Task: estimate the ωB97M-V/SMD//B3LYP-D4 with 12 explicit outer waters result for [CoCl(H$_{2}$O)$_{5}$]²⁺(aq) (octahedral coordination, spin singlet).
Answer: total intrinsic atomic orbital charge on the outer waters 0.80 e

Q: What does ωB97M-V/SMD//B3LYP-D4 with 12 explicit outer waters give for [Zr(C$_{3}$H$_{4}$O$_{3}$)(OH)$_{2}$(H$_{2}$O)$_{3}$](aq) (pentagonal bipyramidal, singlet, ligand bound by 1 alcohol O and 1 carboxyl O; ligand, in any protonation state: L-lactate)?
A: The total intrinsic atomic orbital charge on the outer waters is -0.05 e.

Task: estimate the ωB97M-V/SMD//B3LYP-D4 with 12 explicit outer waters result for aqueous [Fe(CH3S)(H2O)5]²⁺ (octahedral, sextet, ligand bound by 1 thiol S; ligand, in any protonation state: methanethiolate) (remark: a ligand is largely a radical, so the oxidation state is only formal).
Answer: total intrinsic atomic orbital charge on the outer waters 0.67 e

Task: estimate the ωB97M-V/SMD//B3LYP-D4 with 12 explicit outer waters result for aqueous [Au(C2H3N3)(H2O)]⁺ (linear, singlet, ligand bound by 1 ring N, protonated at ring N; ligand, in any protonation state: 1,2,4-triazole).
Answer: total intrinsic atomic orbital charge on the outer waters 0.24 e